DFT results

| Formula | Space group | System | experiment | Method | Remark | Result |
|---|---|---|---|---|---|---|
| ZnXe₇I₈F₅₆(22-1) surface | C2/m, #12 | - | - | r2SCAN+rVV10 | perhaps lowered by a distortion | surface energy 0.19 J/m2 |
| Sr2PdTiO6 | R-3 | - | - | r2SCAN | - | density 5.90 g/cm³; energy above competing phases 4 meV/atom; cohesive energy 5.48 eV/atom |
| chalcopyrite LiGaTe2 | I-42d | - | band gap = 2.31 eV (chalcopyrite) | G0W0 with spin-orbit coupling | - | computed band gap 2.70 eV |
| Sb$_2$OF$_8$ | C2/c, No. 15 | H$_{i}$ center | - | the study of a defect (r2SCAN+rVV10, against HSE06's band edges) | - | defect's formation energy in mid-gap, under the growth that favours it 0.25 eV |
| Cd$_3$Te$_2$S | P3m1, No. 156 | - | - | r2SCAN+rVV10 | - | density 5.54 g/cm³; energy above competing phases 45 meV/atom; cohesive energy 2.57 eV/atom |
| K$_2$MgF$_4$ | I4/mmm, No. 139 | - | - | r2SCAN+U, scaled to measurement | - | energy of Mn²⁺'s emission from r2SCAN+U 1.98 eV |
| Bi$_2$Ge$_2$Se$_5$ | P-3m1, No. 164 | orbitals: Bi Ge Se | - | r2SCAN+rVV10 | - | share of Se p at the top of a free layer's filled states 68 %; share of Bi s at the bottom of a free layer's empty states 1 %; share of Bi p at the bottom of a free layer's empty states 24 %; share of Ge s at the bottom of a free layer's empty states 0.00 %; share of Ge p at the bottom of a free layer's empty states 49 %; share of Se s at the bottom of a free layer's empty states 21 % |
| LiTaPd$_6$ | P4/mmm, No. 123 | (001) facet | - | the study of adsorption in the RPA (on RPBE's orbitals and structures) | - | energy of CO on one atom less that at its best other site, in the RPA 0.10 eV; energy of H on one atom less that at its best other site, in the RPA 0.39 eV |
| Sr$_6$Cd$_5$ | Immm, No. 71 | (001) facet | - | r2SCAN | - | adsorption energy of whole NH3 in r2SCAN -0.69 eV |
| Ta$_3$GaC$_2$ | P6$_3$/mmc, No. 194 | - | - | r2SCANh | - | computed band gap 0.00 eV |
| ScPuO$_4$ | R-3m, No. 166 | - | - | r2SCAN | - | shear modulus 86 GPa; Young's modulus 227 GPa |
| Ta$_4$Fe$_2$N | Fd-3m, No. 227 | - | - | r2SCAN | - | bulk modulus 240 GPa |
| LaGa2 | P6/mmm | - | - | r2SCAN | - | surface energy of the lowest termination of the easiest face 0.99 J/m²; work function of the lowest termination of the easiest face 3.63 eV |
| Ba2(O2)F2 | C2/m | - | - | HSE06 | - | energy of formation -2.96 eV/atom |
| Ac2BiO2 | I4/mmm | - | - | r2SCAN | - | density 8.84 g/cm³; energy above competing phases -106 meV/atom; cohesive energy 5.89 eV/atom; states at Fermi level 0.17 per eV per atom |
| Ti$_3$O$_4$ | I4/mmm, No. 139 | - | - | r2SCAN, harmonic | - | lowest optical phonon at Γ (negative if imaginary) by r2SCAN 106 cm⁻¹; highest phonon at Γ without the LO shift by r2SCAN 531 cm⁻¹; lowest phonon among the waves that double the cell (negative if imaginary) by r2SCAN 94 cm⁻¹; most imaginary phonon (negative, or 0 if there is none) by r2SCAN 0 cm⁻¹; top of the phonon spectrum by r2SCAN 570 cm⁻¹; mean phonon frequency by r2SCAN 370 cm⁻¹ |